First-principles data

| Crystal | Space group | Case | Functional | Remark | Quadrupolar coupling constant of ⁹¹Zr [MHz] |
|---|---|---|---|---|---|
| monoclinic ZrO2 | P21/c | Cl on O's site next to Nb on Zr's site, charge +1, spin 1/2, on the O site with 3 Zr at a mean 2.09 Å, about C1 symmetry, nucleus: Zr with 7 O at 2.05 to 2.26 Å, 3.48 Å from the atom with the most spin | r²SCAN on HSE06 geometries | not checked against measurements | -21.9 |